Fe4P5O13 (P-1) by r²SCAN (remark: not the ground state) => density 3.436 g/cm³, mean distance to the nearest neighbour 1.689 Å, lattice constant a 8.839 Å, lattice constant b 9.002 Å, lattice constant c 9.017 Å, mean distance from the P site to its 3 nearest neighbours 1.639 Å